Sc on Hf's site in monoclinic HfO2 in P21/c (charge +1, spin 1, about C1 symmetry, nucleus: Hf with 7 O at 2.04 to 2.24 Å, 2.16 Å from the atom with the most spin) was studied in DD-PBE0 on HSE06 geometries (remark: a lower, rearranged state exists; the isotropic part lacks core polarization), where its isotropic ¹⁷⁷Hf hyperfine coupling a equals -8.71 MHz and its axial ¹⁷⁷Hf hyperfine coupling b (A∥ = a + 2b) equals -0.39 MHz.